## Fe₂Cr₂₁C₆ (Fm-3m)
GGA-PBE results
largest spin moment on one atom: 1.780 μB

## ZrWSeTe₃ (P3m1)
MS2 results
remark: doubtful: it includes the strain energy of another functional's geometry
energy of formation: -0.54 eV per atom